optB86b-vdW run on VTaAs2Br2, sheet finished: magnetization M = 0.19 μB/atom
r2SCAN run on TiAu2 (I4/mmm), (001) surface, 12.7 Å film finished: magnetization M = 0.31 μB/atom
r²SCAN+rVV10 run on SnGeCr4Si2Se12, sheet finished: magnetization M = 0.60 μB/atom
LDA run on Fe5Ni (Cmmm), (010) surface, 18.1 Å film finished: magnetization M = 2.19 μB/atom
r2SCAN run on BaSrCoMnO5 (Pmmm) finished: magnetization M = 0.70 μB/atom
PBE run on orthorhombic zirconium cobalt hydride (ZrCoH3) (#63), (100) slab, 5.3 Å film finished: magnetization M = 0.12 μB/atom
PBE run on hexagonal FePtSb (#189) finished: magnetization M = 0.88 μB/atom
WC run on hexagonal Mn3Pd3Si2Ge (#174) finished: magnetization M = 1.03 μB/atom
r2SCAN run on RhCo, (001) film, about 8 Å thick ({10-11} on the underlying hexagonal axes), with Pt for the outermost Co finished: magnetization M = 0.90 μB/atom
PBEsol0 run on monoclinic KCrSb2S7 (#5) finished: magnetization M = 0.27 μB/atom
r2SCAN run on TiVO4 (Pmn21), (010) surface, 3.7 Å film finished: magnetization M = 0.17 μB/atom
LDA run on ZrWC2, (11-20)-oriented slab, about 9 Å thick (on the ordered crystal's own axes), with Ti for the outermost W finished: magnetization M = 0.00 μB/atom